- (01-12)-oriented LaBi₂Te₄I surface (P3m1): r²SCAN+rVV10 surface energy 0.48 J/m2
- CdSiP2 (I-42d), (110) surface: r2SCAN surface energy 0.80 J/m2
- Ta-V-Re compound Ta₅VRe₄ (P4/mmm), (110) surface plane: r2SCAN surface energy 3.25 J/m2
- Cu-Zn-Sn compound Cu₄Zn₃Sn (Im-3m), (211) surface plane: r2SCAN surface energy 0.83 J/m2
- barium indium telluride (BaIn₂Te₂) (R-3m), (01-18) surface plane: r²SCAN+rVV10 surface energy 0.35 J/m2
- (101)-oriented LaAsO surface (P2₁/m): r2SCAN surface energy 0.75 J/m2
- (112)-oriented bismuth oxytelluride surface (I4/mmm): r²SCAN+rVV10 surface energy 0.60 J/m2
- (010)-oriented CrB-type YGe surface: r2SCAN surface energy 1.02 J/m2
- thallium gold sulfide (TlAuS₂) (I-42d), (001) surface plane: r²SCAN+rVV10 (remark: perhaps lowered by a distortion) surface energy 0.26 J/m2
- K2Sn2Se3 (I213), (110) surface: r2SCAN (remark: may be polar) surface energy 0.32 J/m2
- chalcopyrite CdSnP2 (I-42d), (114) surface: r2SCAN surface energy 0.80 J/m2
- lithium bismuth sulfide (LiBiS₂) (Pnma), (015) surface plane: r2SCAN surface energy 0.35 J/m2